Computed values

We ran r²SCAN on a C–H defect pair (C_Si–Hᵢ) in 4H-silicon carbide (P6₃mc, #186) (4H polytype, charge 0, Cs symmetry) and found that its defect bond length d_H-C (shortest) is 1.099 Å, its average distance between the defect C atom and 3 neighboring C atoms is 1.580 Å and its net spin magnetic moment is 1 μ_B.